Simulation summary

At the GGA-PBEsol level, a neutral W vacancy in W2Mo3C5 (P-6m2) (40-atom cell, from the pure elements) (remark: doubtful: it includes the strain energy of another functional's geometry) shows a formation energy of 6.32 eV.

According to MACE-MPA-0 (machine-learned potential), a neutral O vacancy (V_{O}) (site 5 of 6) in trigonal ordered Mg0.5Zn0.5O (P3m1) (48-atom cell, from the pure elements) has a formation energy of 4.28 eV.

According to MACE-MPA-0 (machine-learned potential), a neutral O vacancy (V_{O}) in tetragonal copper(II) oxide (P4_2/mmc) (32-atom cell, Cu-rich) has a formation energy of 0.65 eV.

At the GGA-PBEsol level, a neutral As interstitial in MgCuAs (P4/nmm) (24-atom cell, from the pure elements) (remark: doubtful: it includes the strain energy of another functional's geometry) shows a formation energy of 2.53 eV.